Calculated properties

V₄S₇ in P3̄ (element: S) was studied in r²SCAN, with a core hole, where its average S 2p3/2 binding energy (core-hole method) equals 160.79 eV and its maximum S 2p3/2 BE difference between sites equals 0.44 eV.